Simulation summary

Q: What does DD-r²SCAN give for a copper dopant on a hafnium site (Cu_{Hf}) in ZrHfO4 (space group Pc, #7) (ordered phase of the alloy, minimum-energy defect configuration at each q) (remark: not checked against measurements)?
A: The transition level above valence band (-2/-3) is 4.62 eV, the pressure coefficient of the transition level's height above the valence band (-2/-3) is 42 meV/GPa and the pressure coefficient of the transition level's depth below the conduction band (-2/-3) is -29 meV/GPa.

Q: What does CCSD(T)//ωB97X-D3(BJ) give for the gas-phase dissociative electron attachment e⁻ + CH2=C=O → CH2C⁻ + O (parent molecule: ketene) (remark: not checked against measurements)?
A: The thermochemical threshold energy at 0 K is 6.72 eV.

Task: estimate the r²SCAN on PBEsol geometries result for Rh-site Ru impurity at the 60° dislocation (b = 1/2⟨110⟩) in Rh (space group Fm-3m, #225) (b = 1/2⟨110⟩, ξ ∥ ⟨110⟩, (111) glide plane, defect repeated periodically every 8.0 Å along the line) (remark: this method missed its lab check in other metals; only the best place tried, as it's hardly bound or is repelled).
Answer: binding energy to the dislocation (positive if they attract) 0.01 eV

Task: estimate the scalar-relativistic r²SCAN result for the Cu–La pair (neutral atoms, isolated) (lowest-energy electronic state found).
Answer: highest occupied orbital energy (1.3 Å apart) -3.57 eV, highest occupied orbital energy (1.4 Å apart) -3.53 eV, highest occupied orbital energy (1.5 Å apart) -3.46 eV, highest occupied orbital energy (1.6 Å apart) -3.35 eV, highest occupied orbital energy (1.8 Å apart) -3.10 eV and highest occupied orbital energy (2 Å apart) -2.88 eV

Task: estimate the ωB97M-V/C-PCM//B3LYP-D4 result for Sn–O bond cleavage in Sn(OH)2F-OSn(OH)3 (a cluster model of SnO2) by HF in aqueous solution (3 added explicit waters, c(etchant) = 1 mol/L, via initial addition of the new group to the metal) (remark: this method missed its lab check; the change with temperature is unreliable; rough, as its top isn't a saddle; the metal has fewer neighbors than in many solids, so may react far more easily than its film; the metal may hold too few waters; ωB97M-V's barriers on metals are below measured ones; forms with a further bridge, which can be much lower, were left out).
Answer: log10 of the Eyring rate per bond in s⁻¹ (80 °C, 1 mol/L of etchant) 2.2

Q: What does HSE06-D3(BJ)//r²SCAN+rVV10 give for the reaction Sn(PMe3)* + PMe3(g) → Sn(PMe3)2* at a top Sn atom (originally bonded to 6 F) on (001) surface of SnF4 (1.65 nm² surface cell) (remark: not checked against measurements; a state may be metastable)?
A: The reaction energy of the ligand's uptake is 0.10 eV.

Task: estimate the r²SCAN+rVV10 result for a gain peak (mostly the rock of CH3 bonded to N; the higher in wavenumber of 2 such) in the infrared difference spectrum (after less before, reacting groups only, field normal to the surface, 20 cm-1 line width) of the step O-H* + Hf(NMe2)4 → O-Hf(NMe2)3* + HNMe2 on (OH + H)/Ge(100)-(2×1) with one pair on every dimer and all pairs oriented alike along the row (cell area 1.3 nm²) (remark: not checked against measurements; this method's intensities are noisy on Si and Ge, and weak ones by twofold or more; the product may have lower forms).
Answer: infrared intensity gained (per cell, as that of one line of the same height) 18 km/mol

Q: What does PBE0-D3(BJ)//ωB97X-D3(BJ) give for the gas-phase dissociative ionization e⁻ + SiH3(NEtMe) → SiH2(NEtMe)⁺ + H + 2 e⁻ (remark: not checked against measurements)?
A: The thermochemical threshold energy at 0 K is 9.85 eV.